compound; space group; case; method; remark; migration barrier within the (010) plane [eV]; barrier to long-range 3D migration [eV]; solution energy at the highest saddle point, relative to bulk Nb [eV]; relative energy of the true interstitial configuration, referenced to the most stable configuration with the atom on a host site [eV]; diffusion barrier between interstitial sites, excluding paths that rest on a host atom's site [eV]
TiSi2 (titanium silicide); Cmcm; Nb_i migration, a < c < b; PBEsol on r²SCAN geometries; not checked against measurements; 1.88; 3.30; 6.41; 0.92; 2.31